Calculated properties

At the GGA-PBE level, Ca2WSeO8 (space group I-4) shows a mean electron effective mass of 1.13 m_e.

At the HSE03 level, a neutral Ga-on-In antisite (site 2 of 3) in ordered In₀.₃₇₅Ga₀.₅Al₀.₁₂₅P (space group Pm) (32-atom cell) shows a calculated widest gap near the Fermi level of 1.693 eV and a calculated gap between filled and empty levels of 1.693 eV.

At the LDA level, a sheet of W₂MoS₃Se₃ (remark: doubtful) shows an electron affinity of 3.81 eV.

At the WC level, the (111) surface of Fe (space group Im-3m) (12.7 Å film) shows a net magnetic moment of 2.02 μB/atom.

According to GGA-PBE, a (100) film of HfO₂ (about 10 Å thick) has an ionization energy of 7.13 eV.

At the GGA-PBE level, AlRu (space group R3̄m) shows a resistivity times mean free path, ρλ (along c) of 5.612 10⁻¹⁶ Ω m².

At the revPBE+D3(BJ) level, SrGa₂ (space group P6/mmm) shows a density of states within about 0.4 eV of the Fermi level of 0.429 states/eV per atom.

At the vdW-DF-C09 level, the (001) surface of B27 TiSi (7.5 Å film) shows a calculated band gap of 0.00 eV. Experimentally, bulk TiSi (Pnma) has a band gap of 0 eV (metallic, no gap).

According to GGA-PBEsol, the (11-20) surface of Sn2GeSi (space group R3m) (8.6 Å film, hydrogen-capped) has a surface energy relative to the bulk and H2 molecules of 0.367 J/m².

According to PET-OMat-S (machine-learned potential), K₅NaMnCl₈ (space group Immm) has a bulk modulus of 16 GPa.

According to GGA-PBE, the (112̄0) surface of AuInTe₂ (space group R3m) (4.6 Å film) has a mean distance to the nearest neighbour of 2.707 Å, a distance between the film's outermost nuclei of 3.370 Å and a shortest distance between two atoms of 2.638 Å.

According to PET-OMAD-S (machine-learned potential), ordered Zr₀.₅Ti₀.₅Si₀.₅Ge₀.₅ (space group Pm) has a formation energy of -0.84 eV/atom.

According to r²SCAN, the (110) surface of delta-TiH₂ (space group Fm3̄m) (13.9 Å film) has a work function of 3.11 eV.

According to GGA-PBE, a neutral Se vacancy (site 2 of 5) in a sheet of Sn₃SSe₅ (27-atom cell, from the pure elements) (remark: doubtful: it includes the strain energy of another functional's geometry) has a formation energy of 1.39 eV.

According to r2SCAN+rVV10, Ti₃GeO₈ (space group Imm2) (remark: doubtful: it includes the strain energy of another functional's geometry) has an energy of mixing from TiO2 and GeO2 in the I4/mmm structure of -5.721 meV/atom.

According to PET-OMat-S (machine-learned potential), the (112̄0) surface of CrPtTe₂ (space group P3̄m1) (6.2 Å film) has a surface energy of 0.39 J/m2.

According to rVV10, a sheet of berndtite (SnS₂) (space group P3̄m1) (4 layers) has a cleavage energy of 0.36 J/m2.

According to GGA-PBEsol, Fe2P-type Pd₂Si has a density of states within about 0.4 eV of the Fermi level of 0.214 states/eV per atom.

At the GGA-PBE level, a sheet of MoSTe shows a mean in-plane Young's modulus of the sheet of 99.70 N/m.

At the SevenNet-l3i5 (machine-learned potential) level, Cs₅Sr₂Sb₃ (space group I4/mmm) shows a shear modulus (Hill average) of 5.53 GPa, a Young's modulus (Hill average) of 14.35 GPa, an elastic constant C11 of 20.03 GPa, an elastic constant C12 of 10.44 GPa, an elastic constant C13 of 6.86 GPa and an elastic constant C33 of 18.13 GPa.

According to WC, B1 PbTe has a calculated band gap of 0.61 eV. In the lab, it shows a band gap of 0.29 eV (cubic, 300 K).

At the GGA-PBE level, a H substitutional on O in Cu₂OSe (space group P4̄m2) (under -1.6% of biaxial strain in the (001) plane (on the ordered crystal's own axes), 12.5% H) shows a density of states within about 0.4 eV of the Fermi level of 0.390 states/eV per atom.

According to PBE+U, a sheet of CrOCl has an electron affinity of 4.86 eV.

According to revPBE, the (100) surface of matlockite-type SrFBr (space group P4/nmm) (6.3 Å film) has an electron affinity of 1.51 eV.